Computed values

compound & space group & functional & formation energy [eV per atom] \\
\hline
Ti$_3$CN & P3m1 & DFT-r2SCAN & -1.23 \\
Ba$_{12}$TiO$_{20}$ & P4/nmm & DFT-r2SCAN & -2.49 \\